Calculated properties

Compound & Space group & Case & Theory & Remark & Result \\
\hline
Si4TaTi & F222, No. 22 & neutral titanium vacancy, 36-atom cell & DFT (LDA) & - & density of states N(E) averaged over approximately EF ± 0.4 eV 0.304 states/eV per atom \\
lacunar spinel GaMo4S8 & F-43m, No. 216 & tungsten replacing molybdenum, 1 in 8 & DFT (r2SCAN) & doubtful & density of states N(E) averaged over approximately EF ± 0.4 eV 0.336 states/eV per atom; DOS spin polarization near EF -40.96 % \\
VZn3 & Pm-3m & Ga substituting for Zn, 1 in 24 & r2SCAN+SOC & - & density of states N(E) averaged over approximately EF ± 0.4 eV 0.452 states/eV per atom \\
La2MnSb4 & P-4m2, No. 115 & - & DFT (r2SCAN) & - & density of states N(E) averaged over approximately EF ± 0.4 eV 0.350 states/eV per atom; maximum local spin moment 3.962 μ_B \\
Li2N8PdPt2S & C2/m, No. 12 & - & RPBE & - & density of states N(E) averaged over approximately EF ± 0.4 eV 0.574 states/eV per atom \\
YCuAsP & P4/nmm & Zr substituting for Y, 1 in 8 & DFT (LDA) & - & density of states N(E) averaged over approximately EF ± 0.4 eV 0.186 states/eV per atom \\
As4In5N & Cm, No. 8 & neutral arsenic vacancy (site 3 of 4), 30-atom cell & DFT (r2SCAN) & - & density of states N(E) averaged over approximately EF ± 0.4 eV 0.119 states/eV per atom \\
wolfram & - & molybdenum substitutional, 6.25% Mo & DFT (LDA) & - & density of states N(E) averaged over approximately EF ± 0.4 eV 0.498 states/eV per atom \\